Computed values

lithium vanadium oxide Li2VO3 (space group Cc) by DFT (PBEsol) -> maximum local spin moment 0.989 Bohr magnetons
chromium tantalum oxide CrTaO4 (space group Cmmm), -3% biaxial strain parallel to (001) by HSE06 hybrid DFT -> maximum local spin moment 2.867 Bohr magnetons